When the reaction O-Mn(iPr-amd)* + NH3 → O-Mn(NH2)* + HiPr-amd (co-reactant's ligand exchange; following O-H* + Mn(iPr-amd)2 → O-Mn(iPr-amd)* + HiPr-amd; the grafted Mn is bonded to one O and one OH of the surface; iPr-amd = N,N'-diisopropylacetamidinato) on α-cristobalite SiO2(101) with 4.9 single silanols per nm² (1.63 nm² cell) is calculated with ωB97M-V//r2SCAN+rVV10 (remark: not checked against measurements; includes a rearrangement after desorption; other bonds change too), the E_des of the gaseous product is -0.09 eV.